First-principles data

[DFT (PBEsol)] CuFeSb (space group No. 160), (11-20) facet, 4.1 Å film: workfunction = 4.40 eV
[HISS] MnFe3Co, film with its surfaces parallel to the (010) planes, about 8 Å thick (on the ordered crystal's own axes) (remark: doubtful): workfunction = 4.64 eV
[hybrid DFT (HSE06)] Ni2GaS3 (space group No. 9), (010) facet, 10.8 Å film: workfunction = 5.64 eV
[hybrid DFT (HSE06)] Pt3Pd (space group No. 194), (0001) facet, 9.3 Å film: workfunction = 5.71 eV
[optB88-vdW] Ba2SrZn2Ga2 (space group R-3m), (11-20) surface, 9.0 Å film: workfunction = 2.92 eV
[TASK] ZrRuIn, film with its surfaces parallel to the (010) planes, about 12 Å thick ({001} on the underlying tetragonal axes): workfunction = 3.57 eV
[DFT (PBEsol)] Hf6PdGa2 (space group No. 189), (10-10) facet, 6.7 Å film: workfunction = 4.16 eV
[MS-PBEl] YZr5N6 (space group C2/m), (010) surface, 4.9 Å film: workfunction = 2.72 eV
[DFT (LDA)] MgAuZn2 (space group No. 139), (100) facet, 10.1 Å film: workfunction = 4.40 eV
[PBEsol+D3(BJ)] Sr (space group Im-3m), (111) surface, 10.8 Å film: workfunction = 2.42 eV [expt.: Sr (fcc, Fm-3m): work function 2.59 eV]
[hybrid DFT (HSE06)] Ti6VRh5 (space group Cmmm), (010) surface, 6.4 Å film: workfunction = 4.40 eV
[DFT (r2SCAN)] Zn3Al (space group No. 123), (110) facet, 11.8 Å film: workfunction = 4.52 eV
[DFT (r2SCAN)] BaZrIr (space group No. 129), (100) facet, 7.0 Å film: workfunction = 2.80 eV
[rMS-RPBEl] SrCa4Mg, film with its surfaces parallel to the (110) planes, about 8 Å thick (on the ordered crystal's own axes), with Ba for the outermost Ca: workfunction = 2.32 eV
[DFT (PBEsol)] V6Au, film with its surfaces parallel to the (10-10) planes, about 10 Å thick ({541} on the underlying cubic axes): workfunction = 4.35 eV
[DFT (r2SCAN)] CoO2, Ni substituting for Co in a sheet, 1 in 12: workfunction = 8.03 eV
[hybrid DFT (HSE06)] Ba2Pt6SiAs (space group No. 166), (11-20) facet, 13.4 Å film: workfunction = 4.19 eV
[hybrid DFT (HSE06)] Y3PdAl3Si2, film with its surfaces parallel to the (10-10) planes, about 12 Å thick (on the ordered crystal's own axes): workfunction = 2.90 eV
[MS-PBEl] Mg6PtAg2 (space group P-3m1), (10-10) surface, 4.1 Å film (remark: doubtful): workfunction = 3.35 eV
[r²SCAN+D3(BJ)] CaIn2Ir4Ge4 (space group No. 121), (001) facet, 13.1 Å film: workfunction = 5.01 eV
[DFT (PBEsol)] LaAgSb2 (space group No. 129), (100) facet, 4.4 Å film: workfunction = 4.29 eV
[hybrid DFT (HSE06)] MnNi2Zn (space group No. 225), (110) facet, 4.0 Å film (remark: doubtful): workfunction = 4.00 eV
[DFT (PBEsol)] RbFeS2 (space group No. 15), (001) facet, 7.2 Å film: workfunction = 4.42 eV
[DFT (PBEsol)] TaAu2Cu (space group No. 99), (110) facet, 6.1 Å film: workfunction = 4.71 eV
[DFT (LDA)] Zr3Al2O (space group No. 213), (001) facet, 3.7 Å film: workfunction = 3.69 eV
[hybrid DFT (HSE06)] Y2InN (space group No. 63), (001) facet, 12.0 Å film: workfunction = 2.99 eV
[DFT (PBEsol)] MgScZrIr (space group No. 216), (110) facet, 9.4 Å film: workfunction = 3.93 eV
[hybrid DFT (HSE06)] HfPdCu, (110) film, about 7 Å thick, with Co for the outermost Cu (remark: doubtful): workfunction = 4.23 eV
[DFT (r2SCAN)] MoIr5Al4 (space group P4/mmm), (101) surface, 11.4 Å film: workfunction = 3.96 eV
[HSE03] Y5Bi4S (space group No. 87), (001) facet, 9.2 Å film: workfunction = 3.45 eV
[HISS] AuSn4Sb (space group No. 15), (001) facet, 11.8 Å film: workfunction = 4.30 eV
[BLYP] VCoSi (space group No. 62), (001) facet, 13.5 Å film: workfunction = 3.66 eV